Simulation summary

At the PBE0-D3(BJ)/SMD//B3LYP-D4 level, the cleavage of the Si–Br bond in SiH3-Br by aqueous HF (extra explicit waters: 3, etchant: 1 M, mechanism: associative) (remark: this method missed its lab check) shows a ΔG(separated reactants → reactant complex) at 25 °C of 24.1 kJ mol⁻¹, a Gibbs free energy of the first transition state (Si-F bond formation and 2 H transfers) relative to the separated reactants at 25 °C of 25.7 kJ mol⁻¹, a Gibbs free energy change for forming the intermediate adduct from the separated reactants at 25 °C of -2.9 kJ mol⁻¹ and a G_rel of the product complex (25 °C, reference: infinitely separated reactants) of -25.0 kJ mol⁻¹.

At the HSE06 on r²SCAN geometries level, bulk Ge (Fd-3m) containing As_Ge defects at a site fraction of 1.85% (8.1×10²⁰ cm⁻³) (non-SOC calculation, ordered array of neutral impurities, host at its undoped r2SCAN lattice constants, conduction band edge defined at L) (remark: not checked against measurements) shows an electron–dopant scattering potential (rms matrix element × cell volume) for states 0.64 Å⁻¹ apart and 0.25 eV from the band edge of 72 eV Å³.

At the PBEsol ΔSCF on r²SCAN geometries level, a substitutional bismuth impurity at the silicon site (BiSi) in beta-Si3N4 (charge -1, atom: N with 2 Si at 1.62 Å, 1.8 Å from the defect) (remark: such values missed their lab check) shows a N 1s core-level shift relative to the same site in the perfect crystal of -2.95 eV and a N 1s XPS chemical shift vs. the mean of all nitrogen sites in the defect-free crystal of -3.23 eV.

At the a collision-limit estimate on PBE0-D3(BJ) level, the gas-phase reaction ZrF2(OH)2 → ZrF2(OH) + OH (remark: not checked against measurements) shows a common logarithm of an upper bound on the high-pressure-limit rate constant in s⁻¹ at 200 °C of -39.7, a common logarithm of an upper bound on the high-pressure-limit rate constant in s⁻¹ at 300 °C of -29.8 and a common logarithm of an upper bound on the high-pressure-limit rate constant in s⁻¹ at 400 °C of -22.9.

According to a mean-field microkinetic model on rev-vdW-DF2 (worse than guessing on published processes), thermal ALD Rh on Rh(211), pulse sequence Rh(C5H5)(CO)2 → CH3OH (doses: 10 Pa for 2 s then 100 Pa for 10 s, with 5 s purges) (remark: this model missed its lab check; every site acts as a step edge in the model; the precursor already loosens a ligand as it lands; the model has no sink for the precursor's carbon, so any that stays limits growth; no growth of Rh, with solid C favoured; that may be false, as this functional puts deposition too far uphill) has a net growth per cycle (GPC) of Rh at 100 °C of 0.00 atoms/nm², a net growth per cycle (GPC) of Rh at 200 °C of 0.00 atoms/nm², a net growth per cycle (GPC) of Rh at 300 °C of 0.00 atoms/nm² and a net growth per cycle (GPC) of Rh at 400 °C of 0.030 atoms/nm².

According to ωB97X-D3(BJ), the reactant complex of the gas-phase reaction Al(CH3CH(CH3)O)(CH3)2 + cyclo[OSiH2OSiH2OSiH2OSiH2] → Al(OSiH2OSiH2OSiH2OSiH2CH3)(CH3CH(CH3)O)(CH3) (singlet; second reactant: a molecular model of a siloxane ring of four Si; surface modeled: silica) has a molar entropy at 298 K and 1 bar referenced to the isolated reactants of -217.6 J/(mol K), an O–Si distance for the extra bond between the two reactants of 1.91 angstrom, a Mayer bond order of the additional O–Si bond between the two reactants of 0.56 and a q_Hirshfeld (first reactant fragment) of 0.06 e.

According to harmonic transition-state theory on optB88-vdW//rev-vdW-DF2, the reaction Mo(NH2)I3* → MoI3* + NH2* on Mo/N-terminated β-Mo2N(001) (remark: the same calculation in rev-vdW-DF2 missed its lab check on barriers; the program warned about an electronic state; further bonds break past the saddle) has a log10 of the reverse rate constant in s⁻¹ at 300 °C, per site at unit coverages of 9.9.

At the PBE0-D3(BJ)//ωB97X-D3(BJ) level, the gas-phase dissociative ionization e⁻ + SiClBrI → SiBrI⁺ + Cl + 2 e⁻ (remark: not checked against measurements) shows a reaction threshold energy from thermochemistry at 0 K of 11.87 eV.